First-principles data

r²SCAN gives NbMoSi (Fmmm, no. 69) a formation energy of -0.46 eV per atom.
PBEsol gives La4N2Se3 (C2/c) a lowest optical phonon at the zone centre (negative if imaginary) of 68.81 cm⁻¹.
HSE06 gives CuAl2-type Ta$_2$Ni (biaxially strained by -3% in the (001) plane) a density of states within about 0.2 eV of the Fermi level of 0.761 states/eV per atom, an energy relative to the unstrained cell of 45.22 meV/atom and a mean in-plane stress, positive in tension of -16.11 GPa.
r²SCAN gives SrLaAuSTe2 (Cmcm) (+0.8% biaxial strain in the (001) plane) an energy relative to the unstrained cell of 1.022 meV/atom and a mean in-plane stress, positive in tension of 0.687 GPa.
LDA predicts that AlB$_4$P$_3$As$_2$ (R3m, no. 160) has a formation energy of -0.17 eV per atom.
LDA predicts that RuPd$_2$NiGe$_2$ (P-4m2, no. 115) (+1.5% [001] uniaxial strain, lateral dimensions fixed) has a density of states within about 0.2 eV of the Fermi level of 0.791 states/eV per atom.
HSE06 predicts that Ga$_5$AlN$_6$ (Cmmm, no. 65) has a formation energy of -0.28 eV per atom.
RPA@r2SCAN gives NiAuSn2 (P-3m1) a formation energy of -0.22 eV per atom.